First-principles data

1. Ca₂Ni₃CuGa₄ in No. 115, neutral Cu-on-Ni antisite (5-fold site), 30-atom cell, chemical potentials of the pure elements: PET-OMat-S (machine-learned potential) defect formation enthalpy ΔH_f 0.35 eV
2. CaZnSn, slab cut parallel to the (001) plane, ~8 Å thick, indexed on the ordered crystal's axes, outermost Ca replaced by Cd: DFT-HSE06 computed band-gap energy 0.00 eV
3. Ti₅Co₃Al₂(110) surface in No. 123, 8.1 Å slab: BEEF-vdW (remark: doubtful) E_vac − E_F 4.31 eV
4. RuRh₂NiAl₄ in No. 99: r2SCAN+rVV10 average volume per atom 12.8 Å³ per atom
5. Ca2AgGa3Al4 in P-4m2, neutral Ca interstitial, 30-atom cell: vdW-DF3-opt1 density of states within about 0.4 eV of the Fermi energy 0.311 states/eV per atom
6. La₃Pd₃Ge in No. 44: r2SCAN+SOC computed band-gap energy 0.00 eV
7. Ca₆Sn₂O(0001) surface in No. 164, 11.3 Å slab: HISS (remark: doubtful: it includes the strain energy of another functional's geometry) surface energy 0.82 J/m²
8. Au₈Sn(001) surface in No. 139, 8.2 Å slab: HSE12 E_vac − E_F 4.87 eV
9. IrCo(001) surface in No. 141, 9.3 Å slab: rVV10 (remark: doubtful: it includes the strain energy of another functional's geometry) surface energy 3.08 J/m²
10. GaB₂N₃ in No. 38: rev-vdW-DF2 ΔE_f -0.89 eV atom⁻¹
11. Sc₂InN(001) surface in No. 63, 4.5 Å slab: DFT-r2SCAN E_vac − E_F 3.21 eV
12. HfSbS₄, ultrathin sheet: DFT-PBEsol density of states within about 0.4 eV of the Fermi energy 0.255 states/eV per atom